DFT results

Calculations on Zr3Mo3GaSn (space group R3) (at a pressure of 12 GPa) with r2SCAN+rVV10 yield a density of electronic states g(E) within roughly 0.2 eV on either side of the Fermi level of 0.962 states/eV per atom.
With GGA-PBEsol, we obtain for AlBiFe2O6 (space group C2/m) (remark: not the ground state) an E_form of -1.33 eV atom⁻¹.
In experiments on PbO (massicot, Pbcm), the bulk modulus is 22.7 GPa (single crystal, isothermal, single-crystal XRD compression). With r²SCAN, we obtain for PbO (space group P42/mmc) a bulk elastic modulus of 67 GPa.
With GGA-PBEsol, we obtain for Ga2In3YN6 (space group Amm2) a calculated band-gap energy of 0.19 eV.
Calculations on ordered GaAs0.75P0.25 (space group P-43m) with GGA-PBE yield an average volume per atom of 23.0 A^3/atom.
Calculations on CuGaAsCl (space group I212121) (-0.8% isotropic strain within the (100) plane) with GGA-PBE yield an a of 5.840 Å, a length of lattice vector b of 5.911 Å, a length of lattice vector c of 10.67 Å, a density of 4.394 g/cm3, a nearest-neighbor distance averaged over all atoms of 2.413 Å and a minimum distance from Ga to its nearest neighbors of 2.412 Å.
With PBE0, we obtain for Pb6S3Se2Te (space group P2/m) (remark: doubtful: the step to a band edge, which was taken from another method's bands, may not hold here) a calculated band-gap energy of 1.09 eV.
Measurements on Ta2O5 (phase not stated) find a formation enthalpy of -489 kcal/mol (298 K). With GGA-PBEsol, we obtain for B-Ta2O5 (remark: doubtful: it includes the strain energy of another functional's geometry) an E_form of -2.85 eV atom⁻¹.
Calculations on ordered Sn0.25Si0.75O2 (space group Pmmm) with MACE-MPA-0 (machine-learned potential) yield a Voigt–Reuss–Hill shear modulus of 154.0 GPa and a Young's modulus (Voigt–Reuss–Hill average) of 382.0 GPa.
With PET-OMAD-S (machine-learned potential), we obtain for NbMo2 (space group P-3m1) an average volume per atom of 16.0 A^3/atom.
Calculations on A15 Cr3Si with BLYP yield a density of electronic states g(E) within roughly 0.2 eV on either side of the Fermi level of 0.749 states/eV per atom.
Calculations on Mo2SeTe3 (space group P3m1) (-1% uniaxial strain along [11-20]) with PBE+D3(BJ) yield a calculated minimum direct band gap of 0.950 eV.
With LDA, we obtain for CrS2 (space group Fd-3m) a magnetization M of 0.67 μB per atom.
Calculations on CSiO4 (space group P21) with GGA-PBE yield a density of 2.618 g/cm3, a nearest-neighbor distance averaged over all atoms of 1.420 Å, an a of 4.427 Å, a length of lattice vector b of 7.548 Å, a length of lattice vector c of 4.527 Å and a conventional unit cell angle β of 119.2 degrees.
With GGA-PBEsol, we obtain for La8N4S3Se3 (space group Pm) a hole conductivity effective mass (directional harmonic mean) of 1.076 m_0.
With GGA-PBEsol, we obtain for ordered Ba0.5Sr0.5O (space group R-3m) (R-3m atomic arrangement) an average volume per atom of 19.4 A^3/atom.